Computed values

Nb₂Ru₃Ni₃Al₄ [P1, No. 1], neutral antisite Ni on the Ru sublattice (site 2 of 3), supercell size: 36 atoms, reference: pure elements by DFT (PBEsol) (remark: doubtful: it relaxed to a cell whose proportions differ from the given one's by over 8%) -> formation energy 0.49 eV